## one H2O molecule on free-standing monolayer 1H-MoS2 with two S vacancies, one in each face and as close as they can be, in its physisorption well
r²SCAN+rVV10 results
remark: the molecule can also react with the sheet
shortest distance from the molecule's H to the sheet's Mo: 3.61 Å
shortest distance from the molecule's O to the sheet's S: 3.51 Å
longest O-H bond length in the molecule: 0.966 Å
largest displacement of an atom of the sheet: 0.01 Å
net spin moment: 0.00 μB